Calculated properties

Sr2Ho3Se6 (C2/m) was studied in r²SCAN, where its intraband plasma energy at the r2SCAN level equals 2.72 eV, its r2SCAN resistivity of a square wire of width 8 nm at 300 K equals 78.5 uOhm cm, its phonon contribution to the resistivity at 77 K (Ziman formula, r2SCAN meta-GGA) equals 6.71 uOhm cm, its τ_Drude (300 K, r2SCAN) equals 17.7 fs, its temperature coefficient of the phonon-limited resistivity at 300 K in r2SCAN equals 0.353 % per K and its resistivity ratio of the least conductive to the most conductive direction at the r2SCAN level equals 1.21.